DFT results

compound, system, functional, remark, d_Co-H [Å], shortest Co–Co bond [Å], longest Co–Co bond length [Å], Co–B(ads) bond length [Å]
clean Co(0001) surface, "surface Co atom (bonded to H and 9 Co, and to B of the adsorbate; 0.1 Å above the adsorbate-free surface's top heavy atom; one of 2 alike) beside the adsorbed product of the step BH3 → BH2* + H*, at a coverage of 1.19/nm²", r2SCAN+rVV10, the product may have lower forms, 1.74, 2.44, 2.50, 2.13